Simulation summary

* Hg2Zn3S2Te3 (Imm2), (010) surface, 4.2 Å film: HSE06 theoretical E_g^dir 1.842 eV
* (010) LaCoC2 surface (#9), 10.8 Å slab: r2SCAN (remark: doubtful: the gap is so narrow that the bands may be crossed or inverted) theoretical E_g^dir 0.266 eV